Task: estimate the SevenNet-l3i5 (machine-learned potential) result for BaSr₂Zn₃O₆ (C2).
Answer: shear modulus (Hill average) 30.62 GPa, Young's modulus (Hill average) 82.20 GPa, highest zone-centre vibration of the computed cell 586.2 cm⁻¹, energy of mixing from BaZnO2 and SrZnO2 in the P3121 structure 0.216 meV/atom, Poisson's ratio (Hill average) 0.342 and longitudinal speed of sound in a polycrystal 5.003 km/s

Task: estimate the PBEsol result for MgLa₂Zn (Fm-3m).
Answer: bulk modulus 43 GPa